Calculated properties

With HSE06 + one-dimensional multiphonon theory, we obtain for the vacancy-H pair (Vac_O–Hᵢ) in baddeleyite-type hafnium oxide (on the O site with 3 Hf neighbours at a mean 2.08 Å, net spin 1 μB at charge +2 and 0 μB at charge +1, in a metastable form at charge +1) (remark: one charge is never the lowest (negative U); the pair isn't bound at some charges; other routes probably dominate; such values missed their lab check badly, and real capture can be far faster) an electron capture cross section by direct multiphonon emission at 300 K for the defect in charge state +2 of 2.3e-16 cm², an electron capture cross section by direct multiphonon emission at 150 K for the defect in charge state +2 of 1.8e-16 cm², an electron capture cross section by direct multiphonon emission at 450 K for the defect in charge state +2 of 3.2e-16 cm², a Cn (300 K, direct multiphonon capture, defect charge q = +2 before capture) of 2.1e-09 cm³/s and a thermal activation energy of σn near 300 K, electron capture at q = +2 of 0.02 eV.
Calculations on the Zn-vacancy pair (Zn_In–Vac_In) in bixbyite indium oxide (on the In site with 6 O neighbours at a mean 2.18 Å and the In site with 6 O neighbours at a mean 2.19 Å, net spin 3 μB at charge +1 and 2 μB at charge 0) with DD-r2SCAN + one-dimensional multiphonon theory with HSE06 coupling (remark: the same atoms are lower as another defect; the spin is unsure; the carrier changes its orbital on the way; from an extrapolated curve; other routes probably dominate; depends on where the coupling is taken; such values missed their lab check badly, and real capture can be far faster) yield an electron capture cross section by direct multiphonon emission at 300 K for the defect in charge state +1 of 5.9e-17 cm².
Calculations on a Co atom occupying a Ti lattice site in anatase titanium dioxide (net spin 3 μB at charge 0 and 4 μB at charge -1, in a metastable form at charge 0) with HISS + one-dimensional multiphonon theory with HSE06 coupling (remark: the same atoms are lower as another defect; the carrier changes its orbital on the way; the host also self-traps holes; from an extrapolated curve; such values missed their lab check badly, and real capture can be far faster) yield a hole capture cross-section σp at 300 K via direct multiphonon emission, defect charge q = -1 before capture of 5.5e-15 cm².
Calculations on Bi on Si's site next to Bi on Si's site in diamond cubic Si (space group Fd-3m) (net spin 1 μB at charge +1 and 0 μB at charge 0) with HISS + one-dimensional multiphonon theory with HSE06 coupling (remark: one charge is never the lowest (negative U); it has rearranged away from the named sites; the pair isn't bound at some charges; one vibration describes it poorly; from an extrapolated curve; near or past the s-wave limit, so it only shows fast capture; such values missed their lab check badly, and real capture can be far faster) yield an electron capture cross section by direct multiphonon emission at 300 K for the defect in charge state +1 of 3.8e-12 cm².
With HSE06 + one-dimensional multiphonon theory, we obtain for the Zn-H pair (Zn_Al–Hᵢ) in wurtzite aluminum nitride (space group P6₃mc, #186) (net spin 1 μB at charge -1 and 0 μB at charge -2) (remark: one charge is never the lowest (negative U); the pair isn't bound at some charges; such values missed their lab check badly, and real capture can be far faster) an electron capture cross section by direct multiphonon emission at 300 K for the defect in charge state -1 of 1.4e-18 cm², an electron capture cross section by direct multiphonon emission at 150 K for the defect in charge state -1 of 2.1e-19 cm², an electron capture cross section by direct multiphonon emission at 450 K for the defect in charge state -1 of 4.8e-18 cm², a Cn (300 K, direct multiphonon capture, defect charge q = -1 before capture) of 2.9e-11 cm³/s and a thermal activation energy of σn near 300 K, electron capture at q = -1 of 0.08 eV.
With HISS + one-dimensional multiphonon theory with HSE06 coupling, we obtain for a Mn atom occupying a Si lattice site in sinoite (disilicon dinitride oxide) (net spin 2 μB at charge +1 and 3 μB at charge 0) (remark: such values missed their lab check badly, and real capture can be far faster) a hole capture cross-section σp at 300 K via direct multiphonon emission, defect charge q = 0 before capture of 1.3e-15 cm².
Calculations on N on O's site next to Si on Ga's site in InGaZnO4 (space group P2/m) (with its cations ordered, on the O site with 2 Ga + 2 Zn neighbours at a mean 2.03 Å, net spin 1 μB at charge +1 and 0 μB at charge 0) with HSE06 + one-dimensional multiphonon theory (remark: such values missed their lab check badly, and real capture can be far faster) yield an electron capture cross section by direct multiphonon emission at 300 K for the defect in charge state +1 of 1.3e-14 cm², an electron capture cross section by direct multiphonon emission at 150 K for the defect in charge state +1 of 2.3e-14 cm², an electron capture cross section by direct multiphonon emission at 450 K for the defect in charge state +1 of 8.3e-15 cm², a Cn (300 K, direct multiphonon capture, defect charge q = +1 before capture) of 2.9e-07 cm³/s, a thermal activation energy of σn near 300 K, electron capture at q = +1 of -0.03 eV and a hole capture cross-section σp at 300 K via direct multiphonon emission, defect charge q = 0 before capture of 6.8e-15 cm².
With r2SCAN + one-dimensional multiphonon theory with HSE06 coupling, we obtain for a N atom occupying an O lattice site in hexagonal lanthanum oxide (net spin 1 μB at charge +2 and 0 μB at charge +1) (remark: one charge is never the lowest (negative U); other routes probably dominate; depends on where the coupling is taken; such values missed their lab check badly, and real capture can be far faster) an electron capture cross section by direct multiphonon emission at 300 K for the defect in charge state +2 of 4.3e-22 cm².
With r2SCAN + one-dimensional multiphonon theory with HSE06 coupling, we obtain for the N-vacancy pair (N_O–Vac_O) in monoclinic gallium oxide (on the O site with 4 Ga neighbours at a mean 2.01 Å and the O site with 4 Ga neighbours at a mean 2.01 Å, net spin 1 μB at charge +2 and 0 μB at charge +1, in a metastable form at charge +2) (remark: other routes probably dominate; depends on where the coupling is taken; such values missed their lab check badly, and real capture can be far faster) an electron capture cross section by direct multiphonon emission at 300 K for the defect in charge state +2 of 1.4e-17 cm².
Calculations on an Os atom occupying a Sn lattice site in rutile tin dioxide (space group P4₂/mnm, #136) (net spin 2 μB at charge +2 and 3 μB at charge +1, in a metastable form at charge +2) with HSE06 + one-dimensional multiphonon theory (remark: other routes probably dominate; depends on where the coupling is taken; such values missed their lab check badly, and real capture can be far faster) yield an electron capture cross section by direct multiphonon emission at 300 K for the defect in charge state +2 of 2e-21 cm², an electron capture cross section by direct multiphonon emission at 150 K for the defect in charge state +2 of 1.1e-21 cm², an electron capture cross section by direct multiphonon emission at 450 K for the defect in charge state +2 of 5.4e-21 cm², a Cn (300 K, direct multiphonon capture, defect charge q = +2 before capture) of 4.9e-14 cm³/s and a thermal activation energy of σn near 300 K, electron capture at q = +2 of 0.05 eV.
Calculations on the N-vacancy pair (N_O–Vac_O) in sapphire (alumina) (net spin 1 μB at charge +2 and 0 μB at charge +1, in a metastable form at charge +2) with DD-r2SCAN + one-dimensional multiphonon theory with HSE06 coupling (remark: such values missed their lab check badly, and real capture can be far faster) yield a hole capture cross-section σp at 300 K via direct multiphonon emission, defect charge q = +1 before capture of 1.1e-19 cm².
With DD-r2SCAN + one-dimensional multiphonon theory with HSE06 coupling, we obtain for the Ge-Ge pair (Ge_Si–Ge_Si) in beta-silicon nitride (net spin 1 μB at charge -1 and 0 μB at charge -2, in a metastable form at charge -2) (remark: one charge is never the lowest (negative U); such values missed their lab check badly, and real capture can be far faster) an electron capture cross section by direct multiphonon emission at 300 K for the defect in charge state -1 of 4.4e-17 cm².
With HISS + one-dimensional multiphonon theory with HSE06 coupling, we obtain for the Cd-Zn pair (Cd_Ga–Zn_Ga) in hexagonal gallium nitride (net spin 2 μB at charge 0 and 1 μB at charge -1) (remark: from an extrapolated curve; near or past the s-wave limit, so it only shows fast capture; such values missed their lab check badly, and real capture can be far faster) a hole capture cross-section σp at 300 K via direct multiphonon emission, defect charge q = -1 before capture of 2.6e-13 cm².
With HISS + one-dimensional multiphonon theory with HSE06 coupling, we obtain for a N atom occupying an O lattice site in α-quartz germanium dioxide (net spin 2 μB at charge +1 and 1 μB at charge 0) (remark: the same atoms are lower as another defect; such values missed their lab check badly, and real capture can be far faster) a hole capture cross-section σp at 300 K via direct multiphonon emission, defect charge q = 0 before capture of 1.3e-15 cm².
With HSE06 + one-dimensional multiphonon theory, we obtain for interstitial O in monoclinic zirconia (space group P2₁/c, #14) (net spin 1 μB at charge -1 and 0 μB at charge -2) (remark: one charge is never the lowest (negative U); such values missed their lab check badly, and real capture can be far faster) an electron capture cross section by direct multiphonon emission at 300 K for the defect in charge state -1 of 2.8e-19 cm², an electron capture cross section by direct multiphonon emission at 150 K for the defect in charge state -1 of 1.1e-20 cm², an electron capture cross section by direct multiphonon emission at 450 K for the defect in charge state -1 of 2e-18 cm², a Cn (300 K, direct multiphonon capture, defect charge q = -1 before capture) of 1.9e-12 cm³/s and a thermal activation energy of σn near 300 K, electron capture at q = -1 of 0.13 eV.
Calculations on F on C's site next to a vacancy of C in 4H-SiC (space group P63mc) (on the hexagonal site of C and the quasi-cubic site of C, net spin 0 μB at charge +1 and 1 μB at charge 0, in a metastable form at charge 0) with HSE06 + one-dimensional multiphonon theory (remark: it has rearranged away from the named sites; from an extrapolated curve; such values missed their lab check badly, and real capture can be far faster) yield an electron capture cross section by direct multiphonon emission at 300 K for the defect in charge state +1 of 1.4e-14 cm², an electron capture cross section by direct multiphonon emission at 150 K for the defect in charge state +1 of 2.2e-14 cm², an electron capture cross section by direct multiphonon emission at 450 K for the defect in charge state +1 of 1.1e-14 cm², a Cn (300 K, direct multiphonon capture, defect charge q = +1 before capture) of 2.7e-07 cm³/s and a thermal activation energy of σn near 300 K, electron capture at q = +1 of -0.01 eV.